{"compound": "Mg4S2SeTe", "space_group": "P-4m2", "method": "HSE", "remark": "doubtful: it includes the strain energy of another functional's geometry", "energy of formation [eV/atom]": -1.4}
{"compound": "Cd3 S4 Se4 Zn5", "space_group": "P3m1", "method": "DD-PBE0", "calculated band gap [eV]": 1.9}
{"compound": "Ga5 Lu1 Ni1", "space_group": "P4/mmm", "method": "GGA-PBEsol", "density of states within about 0.2 eV of the Fermi level [states/eV per atom]": 0.367}
{"compound": "Cu3 O4 P1", "space_group": "P-43m", "method": "GGA-PBEsol", "energy of formation [eV/atom]": -1.1}